At the r²SCAN level, G-type Ce2Si2O7 shows a bulk modulus B of 86 GPa.
According to r²SCAN, Nb4GaC2 (P63/mmc) has a bulk modulus B of 209 GPa.
At the r²SCAN level, SrTi2O5 (C2) shows a bulk modulus B of 137 GPa.
According to r²SCAN, Sr2P2Se6 (P21/c) has a bulk modulus B of 30 GPa.
According to r²SCAN+U, RbFeTi3O8 (Cm) has a bulk modulus B of 144 GPa.
At the r²SCAN level, TaCuAl (Amm2) shows a bulk modulus B of 184 GPa.
At the r²SCAN level, BiMg2GaN4 (Pmn21) shows a bulk modulus B of 131 GPa.
At the r²SCAN level, Zr2CdTl (P4/mmm) shows a bulk modulus B of 99 GPa.
According to r²SCAN+U, Li4Ni3Ti3Sb2O16 (C2) has a bulk modulus B of 119 GPa.
According to r²SCAN, LiMg6 (P63/m) has a bulk modulus B of 36 GPa.
At the r²SCAN level, Pr2Cu7Al3 (P2/m) shows a bulk modulus B of 107 GPa.
At the r²SCAN level, AcMg (Pm-3m) shows a bulk modulus B of 31 GPa.
At the r²SCAN level, PmS2 (P21/c) shows a bulk modulus B of 82 GPa.
According to r²SCAN, CoAl2 (Fd-3m) has a bulk modulus B of 144 GPa.
According to r²SCAN+rVV10, Rh4GaGe3 (R3) has a bulk modulus B of 162 GPa.
At the r²SCAN level, AlSiAs (R3m) shows a bulk modulus B of 80 GPa.
According to r²SCAN+rVV10, melilite-type Ba2ZnGe2OS6 has a bulk modulus B of 48 GPa.
At the r²SCAN+U level, spinel CoGa2O4 shows a bulk modulus B of 197 GPa.
At the PBEsol level, Sr3Pd2Au3 (Cmcm) shows a bulk modulus B of 50 GPa.
At the r²SCAN+rVV10 level, BiIn4Te3 (Pm-3m) shows a bulk modulus B of 50 GPa.
At the r²SCAN+U+rVV10 level, CuMn3Br8 (C2/m) shows a bulk modulus B of 22 GPa.
According to r²SCAN, SrNiO3 (Pm-3m) has a bulk modulus B of 159 GPa.
At the r²SCAN level, Ca2NiRh4B4 (Fmmm) shows a bulk modulus B of 163 GPa.
At the r²SCAN level, Th5CSb3 (P63/mcm) shows a bulk modulus B of 94 GPa.